Simulation summary

- alpha-alumina (space group R3̄c, rhombohedral), Ta(Al) defect, neutral defect with 2 unpaired electrons, concentration 1 × 10²⁰ cm⁻³, T = 300 K, RTA: r2SCAN + T-matrix and Boltzmann transport (remark: this method missed its lab check; leaves out scattering by the defect's spin or reorientation; may not be converged in the phonon mesh) 50% accumulation frequency of the lattice thermal conductivity 5.5 THz, phonon mean-free-path threshold below which 50% of heat conduction occurs 23 nm
- indium gallium zinc oxide (space group R3m, rhombohedral), Mn(Zn) defect, ordered structure, charge state +3, 2 unpaired electrons, phonon-carrier scattering neglected, defect concentration 1×10²⁰ cm⁻³, T = 300 K, RTA: HSE06 (partly with r2SCAN force constants) + T-matrix and Boltzmann transport (remark: the same calculation in r2SCAN missed its lab check on dopants that give free carriers; the defect's scattering is probably a little low; leaves out scattering by the defect's spin or reorientation; the real, disordered material conducts heat much less well) 50% accumulation frequency of the lattice thermal conductivity 1.3 THz, phonon mean-free-path threshold below which 50% of heat conduction occurs 240 nm
- monoclinic gallium oxide, Siᵢ defect, charge state +4, free-carrier scattering neglected, defect concentration 1 × 10²⁰ cm⁻³, T = 300 K, RTA: HSE06 (partly with r2SCAN force constants) + T-matrix and Boltzmann transport (remark: the same calculation in r2SCAN missed its lab check on dopants that give free carriers; the defect's scattering is probably a little low; rough, as a distortion around the defect is nearly unstable) 50% accumulation frequency of the lattice thermal conductivity 2.2 THz, phonon mean-free-path threshold below which 50% of heat conduction occurs 27 nm
- zinc-blende InP (space group F-43m), B on P's site, neutral, 2 unpaired electrons, 1e20 defects/cm³, 300 K, relaxation-time approximation: HSE06 (partly with r2SCAN force constants) + T-matrix and Boltzmann transport (remark: the same calculation in r2SCAN missed its lab check; leaves out scattering by the defect's spin or reorientation; rough, as its electronic state depends on the k-points) 50% accumulation frequency of the lattice thermal conductivity 1.6 THz, phonon mean-free-path threshold below which 50% of heat conduction occurs 160 nm
- monoclinic hafnium oxide, P(O) defect, threefold-coordinated O site, charge state +1, P relaxed off-site into an interstitial–vacancy-like configuration, free-carrier scattering neglected, defect concentration 1×10²⁰ cm⁻³, T = 300 K, RTA: r2SCAN + T-matrix and Boltzmann transport (remark: this method missed its lab check on dopants that give free carriers; the defect's scattering is probably a little low; the host's anharmonic force constants fit less well than usual) 50% accumulation frequency of the lattice thermal conductivity 2.1 THz, phonon mean-free-path threshold below which 50% of heat conduction occurs 36 nm